Calculated properties

| Crystal | Space group | Case | Theory | Remark | Result |
|---|---|---|---|---|---|
| GaN | - | interstitial Mo atom, charge +2, spin 1, about Cs symmetry, nucleus: N with 4 Ga at 1.99 to 2.06 Å and 1 Mo at 2.25 Å, 2.25 Å from the atom with the most spin, mean of 2 alike | HSE06 | - | ¹⁴N isotropic hyperfine coupling constant 1.65 MHz; ¹⁴N dipolar HFCC A_dip (A∥ = A_iso + 2A_dip) 1.28 MHz; CQ(¹⁴N) -0.61 MHz; asymmetry parameter of the electric-field-gradient (EFG) tensor 0.49; Voronoi atomic spin population ρ 0.058 electrons; s-orbital spin population in the atom's PAW sphere 0.002 electrons |
| alpha-quartz SiO2 | - | pair made of substitutional Al on the Si site and substitutional S on the O site, charge +3, atom: Al with 4 O at 1.65 to 1.89 Å, part of the defect | r2SCAN | - | net Bader charge on Al in the ground state 2.49 e |
| HfZrO4 | Pc | pair made of substitutional La on the Zr site and substitutional N on the O site, polar orthorhombic phase, Hf and Zr in alternate (001) planes, charge 0, at a 3-fold site of O, C1 symmetry, local vibrational mode: the only one, mainly a stretch of O-N | RPBE at r2SCAN's lattice | its lab check passed, but had no case like this; may lie within the host's longitudinal optical band | harmonic vibrational wavenumber 772 cm-1 |
| Si | - | pair made of a Zn substitutional and an interstitial Co atom, charge -1, spin 1, about C3v symmetry, nucleus: Co with 1 Zn at 2.40 Å and 9 Si at 2.48 to 2.78 Å, part of the defect and with the most spin | r2SCAN on HSE06 geometries | transition-metal guests' couplings missed their lab check; the orbital term is left out, and may be large; in a test radical the isotropic part was over 25% off the all-electron value | one-third of the trace of the ⁵⁹Co hyperfine tensor -100 MHz; axial part (A∥ − A_iso)/2 of the ⁵⁹Co hyperfine coupling 10.8 MHz |
| amorphous oxide of Ga and Zn in the atomic ratio 5:1 | - | Ga atom (bonded to 4 O at 1.81 to 1.86 Å) (the higher in coupling of 2 such), quenched, defect-free, sample ID 6 | r2SCAN | such values missed their lab check; a learned potential made the glass; the sign means little, as η is near 1 | ⁷¹Ga C_Q 14.3 MHz; EFG tensor asymmetry 0.98 |
| dissociation of SiH2Br* into SiHBr* and H* on the Si-terminated HfSi(210) surface (lattice parameters b < c < a) | - | - | r2SCAN+rVV10//rev-vdW-DF2 | the same calculation in rev-vdW-DF2 missed its lab check | forward barrier Ea,fwd, referenced to the adsorbed reactant 0.36 eV |
| amorphous multicomponent oxide with In, Ga and Zn cations in a mole ratio of 4:2:3 | - | O atom (bonded to 1 In, 2 Ga and 1 Zn; 2.97 Å from the defect) at an O vacancy with one H 3.4 Å away (charge -1; as H on metal; the missing O was bonded to 1 In, 1 Ga and 2 Zn; the metals nearest to the vacant site are In at 1.4 Å, In at 2.1 Å, In at 2.1 Å, Zn at 3.0 Å and Ga at 3.4 Å) | r2SCAN | not checked against measurements; a learned potential made the glass; metals trap two of the electrons, and in HSE06 such forms are almost never as stable as charge +1; without the cell's charged background, about 0.2 eV higher per unit of positive charge; with the core hole its sign may differ | initial-state chemical shift of the O 1s binding energy from its mean in the defect-free film 0.89 eV; O 1s binding energy shift in the initial-state approximation, relative to the same atom without the defect -0.08 eV |
| amorphous SiOₓ with x = 1.5 (modelled as Si44O66) | - | one N2 molecule, at one cell's lowest site, centred 3.11 Å from the nearest atom of the undisturbed glass, closest contact N to O 3.08 Å | rev-vdW-DF2 on r2SCAN+rVV10 geometries | not checked against measurements; the glass is a bond-switching model | solution energy E_sol (gas-phase reference, negative = bound) -0.25 eV |